* hydroxylated (101) surface of α-cristobalite SiO₂, 4.9 OH nm⁻², all single silanols, reaction O-SiMe2(NMe2)* + O3 → O-SiMe(NMe2)(CH2-OOOH)* (oxidant's insertion; following O-H* + SiMe2(NMe2)2 → O-SiMe2(NMe2)* + HNMe2; the grafted Si is bonded to one O of the surface), 1.63 nm² supercell: rev-vdW-DF2//r²SCAN+rVV10 (remark: not checked against measurements; an electron probably moves on adsorption; the surface has already gained unpaired spins) adsorption energy before reaction (negative if bound) -0.44 eV
* bare a-InGaZnO₄, etch step *ZnBr + HBr(g) → *ZnBr-Br + H (on 1 O) (HBr splitting its H-Br bond; once the site has reacted with 1 HBr), at a site with one Zn that starts bonded to O at 1.95, O at 2.03, O at 2.04 and Br at 2.41 Å, 1.16 nm² cell: r²SCAN+rVV10 (remark: not checked against measurements; one patch of a glass that a learned potential made) adsorption energy before reaction (negative if bound) -0.34 eV, reaction energy (from the separated reactants to the product) -0.90 eV
* clean Si(001)-(2×1) surface, reaction SiH2Cl2(g) → SiHCl2* + H* (dissociative adsorption; SiHCl2 goes to the P atom and H to the Si atom) at the two atoms of one dimer (bare Si and bare P), 2.36 nm² supercell: rev-vdW-DF2//r²SCAN+rVV10 (remark: not checked against measurements) adsorption energy before reaction (negative if bound) -0.47 eV, reaction energy (from the separated reactants to the product) -1.47 eV
* clean GaAs(110), reaction Zn(CH3)2(g) → ZnCH3* + CH3* (dissociative adsorption; ZnCH3 goes to the As atom and CH3 to the Ga atom) at two top atoms that surface each other across a trough (bare Ga and bare As), 1.35 nm² cell: rev-vdW-DF2//r²SCAN+rVV10 (remark: not checked against measurements) adsorption energy before reaction (negative if bound) -0.47 eV, reaction energy (from the separated reactants to the product) -0.63 eV